At the HSE06 level, the oxygen vacancy with an added fluorine atom near the interface of SiO2 deposited on the polar faces of GaN (interface 2 between GaN (N face, (000-1)) and amorphous SiO2, 1.4 Å into the SiO2) (remark: one site in one model; one charge is only metastable; this method missed its lab check) shows a thermodynamic charge transition level ε(+1/0) referenced to the GaN valence band maximum of 3.90 eV.
At the HSE06 level, Ga vacancy near the pseudomorphic Al0.25Ga0.75N/GaN(0001) interface (d = 6.2 Å from interface 1 into GaN, (0001) Ga-face of GaN abutting Al0.25Ga0.75N, NN: 4 N) (remark: one site in one model; the defect moves or rebonds away from this site; this method missed its lab check) shows a thermodynamic charge transition level ε(+4/+3) referenced to the GaN valence band maximum of 0.09 eV, an energy from the +4/+3 defect transition level up to the GaN CBM of 3.12 eV, a thermodynamic charge transition level ε(+4/+3) referenced to the Al0.25Ga0.75N valence band maximum of 0.36 eV, an energy from the +4/+3 defect transition level up to the Al0.25Ga0.75N CBM of 3.35 eV, a thermodynamic charge transition level ε(+3/0) referenced to the GaN valence band maximum of 0.86 eV and an energy from the +3/0 defect transition level up to the GaN CBM of 2.35 eV.
According to HSE06, a Ga vacancy near the interface of pseudomorphic Al0.5Ga0.5N on GaN(0001) (4.2 Å into the GaN from interface 2, the N face, (000-1), of GaN against Al0.5Ga0.5N, at a site bonded to 4 N) (remark: one site in one model; this method missed its lab check) has a thermodynamic charge transition level ε(0/-1) referenced to the GaN valence band maximum of 1.39 eV, an energy from the 0/-1 defect transition level up to the GaN CBM of 1.82 eV, a thermodynamic charge transition level ε(0/-1) referenced to the Al0.5Ga0.5N valence band maximum of 1.65 eV, an energy from the 0/-1 defect transition level up to the Al0.5Ga0.5N CBM of 2.49 eV, a thermodynamic charge transition level ε(-1/-2) referenced to the GaN valence band maximum of 1.82 eV and an energy from the -1/-2 defect transition level up to the GaN CBM of 1.39 eV.
According to TASK, a Ga vacancy holding 2 added H near the Al2O3-on-GaN(0001) interface (interface 1 (Al2O3 on Ga-polar GaN(0001)), 0.8 Å into the GaN) (remark: one site in one model; includes a wider rearrangement of the stack; the same calculation in HSE06 missed its lab check) has a thermodynamic charge transition level ε(+5/+4) referenced to the GaN valence band maximum of 0.19 eV, a thermodynamic charge transition level ε(+4/+3) referenced to the GaN valence band maximum of 0.14 eV, a thermodynamic charge transition level ε(+3/0) referenced to the GaN valence band maximum of 0.33 eV and a thermodynamic charge transition level ε(+3/-1) referenced to the GaN valence band maximum of 0.36 eV.
At the HISS level, an N vacancy near the interface of Si3N4 on the polar faces of GaN (2.2 Å into the amorphous Si3N4 from interface 2, the N face, (000-1), of GaN against Si3N4, at a site bonded to 3 Si) (remark: one site in one model; a metastable level in HSE06; its rebonding leaves an atom further out short of a bond; not converged with the cell's size; the same calculation in HSE06 missed its lab check) shows a thermodynamic charge transition level ε(+2/+1) referenced to the GaN valence band maximum of 1.49 eV.
At the HSE06 level, an N vacancy near the interface of HfO2 on GaN(0001) (4.1 Å into the GaN from interface 1, the Ga face, (0001), of GaN against HfO2, at a site bonded to 4 Ga) (remark: one site in one model; a metastable level; this method missed its lab check) shows a thermodynamic charge transition level ε(0/-1) referenced to the GaN valence band maximum of 3.03 eV, an energy from the 0/-1 defect transition level up to the GaN CBM of 0.18 eV, an E(0/-1) − EV, with EV of amorphous HfO2 of 4.12 eV and a separation between the amorphous HfO2 conduction-band edge and the 0/-1 trap level, EC − Et of 1.43 eV.
According to HSE06, interstitial O near the interface of Al2SiO5 on GaN(0001) (1.3 Å into the amorphous Al2SiO5 from interface 2, the N face, (000-1), of GaN against Al2SiO5, bonded to 2 Al + 1 Si at charge +2, bonded to 3 Al at charge -2) (remark: one site in one model; includes a wider rearrangement of the stack; the defect moves or rebonds away from this site; its depth differs with its charge; this method missed its lab check) has a thermodynamic charge transition level ε(0/-2) referenced to the GaN valence band maximum of 1.72 eV, an energy from the 0/-2 defect transition level up to the GaN CBM of 1.49 eV, an E(0/-2) − EV, with EV of amorphous Al2SiO5 of 2.65 eV and a separation between the amorphous Al2SiO5 conduction-band edge and the 0/-2 trap level, EC − Et of 3.07 eV.